First-principles data

Al18GaIn17P36 (Pm, no. 6) by r²SCANh → E_form -0.58 eV per atom
Fe3UB2 (P6/mmm, no. 191) by r2SCAN → rigidity modulus 93 GPa, Young modulus 241 GPa
OsPS (P21/c, no. 14) by the study of doping limits (r²SCAN+rVV10, against HSE06's band edges) → n-type pinning energy below the CBM 0.48 eV, p-type pinning level E_pin − E_VBM 0.52 eV
α-titanium(III) oxide(0001) surface by r²SCAN+rVV10 → work function φ 3.48 eV [experiment: Ti2O3 (R-3c): work function = 3.9 eV (single crystal, (10-12) face, UHV cleaved)]
MnCs2S2(0 1 0) surface (Ibam, no. 72) by r2SCAN → surface energy σ 0.15 J/m²
AlIn3O6 (R-3, no. 148), P_i by a hydrogen-like model (on r²SCAN's band mass) (remark: a hydrogen-like estimate) → donor ionisation energy (EC − ED) 0.03 eV
PdAu6 (R-3m), (10-11) surface by PBEsol → work function φ 5.15 eV
InPt2La2 (P4/mbm, no. 127) by r2SCAN → rigidity modulus 31 GPa, Young modulus 83 GPa